First-principles data

Calculations on ordered Sr0.25Ca0.75Ag2 in R3m, #160 with r2SCAN yield a nearest neighbours (Ag–Ag) of 2.86 Å, a nearest neighbours (Ca–Ag) of 3.31 Å and a nearest neighbours (Sr–Ag) of 3.38 Å.

With r2SCAN+U, we obtain for Li2VWO6 in P1 a nearest neighbours (V–O) of 1.69 Å, a nearest neighbours (W–O) of 1.78 Å and a nearest neighbours (Li–O) of 1.94 Å.

With r2SCAN, we obtain for Sc6Ni2Zn in Immm, #71 a nearest neighbours (Ni–Ni) of 2.29 Å, a nearest neighbours (Sc–Ni) of 2.55 Å and a nearest neighbours (Sc–Zn) of 2.80 Å.

With r2SCAN, we obtain for La6GaSi2 in Immm, #71 a nearest neighbours (Si–Si) of 2.37 Å, a nearest neighbours (La–Si) of 3.08 Å and a nearest neighbours (La–Ga) of 3.21 Å.

Calculations on C11H8Cl2CuN2O in P-1, #2 with r2SCAN+rVV10 yield a nearest neighbours (H–C) of 1.08 Å, a nearest neighbours (C–O) of 1.22 Å, a nearest neighbours (N–C) of 1.33 Å, a nearest neighbours (N–Cu) of 2.01 Å and a nearest neighbours (Cu–Cl) of 2.27 Å.

Calculations on Ti4Co in I4/m, #87 with r2SCAN yield a nearest neighbours (Ti–Co) of 2.59 Å.

With r2SCAN+U, we obtain for Tl2CuCdF6 in I4/mmm, #139 a nearest neighbours (Cu–F) of 1.93 Å, a nearest neighbours (Cd–F) of 2.18 Å and a nearest neighbours (Tl–F) of 2.95 Å.

Calculations on Nb4Rh5In in P4/mmm with r2SCAN yield a nearest neighbours (Nb–Rh) of 2.75 Å and a nearest neighbours (Rh–In) of 2.81 Å.